MoRh in R-3m, +2% biaxial strain in the (0001) plane
functional: GGA-PBE
DOS within ~0.2 eV of EF: 0.977 states/eV per atom
mean magnitude of the group velocity on the Fermi surface: 5.586 10⁵ m/s
elastic strain energy: 19.31 meV/atom
⟨σ∥⟩ (tension positive): 10.03 GPa

Sn2BiSb3Te8 in Cm
functional: HSE06@PBE
remark: doubtful: the step to a band edge, which was taken from another method's bands, may not hold here
calculated band gap Eg: 0.29 eV